Simulation summary

Within HSE06-D3(BJ)//r2SCAN+rVV10, the reaction O-H* + Hf(NMe2)4 → O-Hf(NMe2)3* + HNMe2 (Hf(NMe2)4 = tetrakis(dimethylamido)hafnium) at a full inhibitor layer of (dimethylamino)dimethyl(3,3,3-trifluoropropyl)silane (bound by SiMe2(C2H4CF3)(NMe2) + H* → SiC5H10F3* + C2H7N; 1.7 per nm²) on a-HfO2 with an OH site density of 6.7 sites/nm² (1.19 nm² supercell) (remark: not checked against measurements; a surface atom is drawn up, over an unknown barrier; one patch of a glass that a learned potential made; the top may be a constrained point on the way into the layer) is found to have an ETS − E(separated reactants) of 0.32 eV and a shift of the transition-state energy by the inhibitor, inhibited less uninhibited surface, each at its best site of 2.37 eV.

Within optB88-vdW//r2SCAN+rVV10, the reaction HfCp(NMe2)3 → C11H22HfN3* + H* (by C-H scission; HfCp(NMe2)3 = (cyclopentadienyl)tris(dimethylamido)hafnium) at a full inhibitor layer of octylphosphonic acid (bound by OctPO3H2 → PC8H18O3* + ½ H2; 5.7 per nm²) on bare (0001) face of ruthenium (1.57 nm² supercell) (remark: not checked against measurements; a structure isn't fully relaxed; a surface atom is drawn up, over an unknown barrier; from a constrained structure, not a true saddle) is found to have an ETS − E(separated reactants) of 8.08 eV, an activation barrier from the adsorbed state of 8.77 eV and a shift of the transition-state energy by the inhibitor, inhibited less uninhibited surface, each at its best site of 10.26 eV.

Within optB88-vdW//r2SCAN+rVV10, the reaction Si(OH)(OtBu)3 → Si(OH)(OtBu)2* + OtBu* (Si(OH)(OtBu)3 = tris(tert-butoxy)(hydroxy)silane) at a full inhibitor layer of (dimethylamino)trimethylsilane (bound by SiMe3(NMe2) → SiC5H14N* + ½ H2; 2.0 per nm²), less one molecule per cell, on bare (110) face of tungsten (1.48 nm² supercell) (remark: not checked against measurements; an unconfirmed saddle) is found to have an ETS − E(separated reactants) of 0.83 eV, an activation barrier from the adsorbed state of 2.50 eV and a shift of the transition-state energy by the inhibitor, inhibited less uninhibited surface, each at its best site of 2.38 eV.

Within r2SCAN+rVV10, the reaction [C6H5O3P]H* + Ru(EtCp)2 → [C6H5O3P]Ru(EtCp)* + EtCpH (Ru(EtCp)2 = bis(ethylcyclopentadienyl)ruthenium) at a full inhibitor layer of phenylphosphonic acid (bound by PhPO3H2 + OH* → PC6H6O3* + H2O; 3.4 per nm²), less one molecule per cell, on a-SiO2 with an OH site density of 4.1 sites/nm² (1.45 nm² supercell) (remark: not checked against measurements; an unconfirmed saddle; one patch of a glass that a learned potential made; the slab has a lower form) is found to have an ETS − E(separated reactants) of 1.69 eV and an activation barrier from the adsorbed state of 2.53 eV.